crystal, case, method, remark, infrared band strength per cell for out-of-plane polarisation [km/mol]
hydroxylated (101) face of α-cristobalite SiO2 with 4.9 OH nm⁻² present as single silanols, "band of the skeletal bend at CH bonded to two C and Hf (the lower in wavenumber of 2 such; 2 modes per cell) at the reacting site after the step O-H* + Hf(MeCp)2Me(OMe) → O-Hf(MeCp)2(OMe)* + CH4, simulation cell of 1.6 nm²", rev-vdW-DF2, not checked against measurements; the product may have lower forms, 0.7
Si(110) surface with all other sites capped by H, "band of the Si-H stretch of SiH bonded to three Si (one mode per cell) at the reacting site after the step Si2H6(g) → Si2H5* + H* (at two bonded surface atoms (bare Si and bare Si)), simulation cell of 1.3 nm²", rev-vdW-DF2, not checked against measurements; the product may have lower forms, 4.4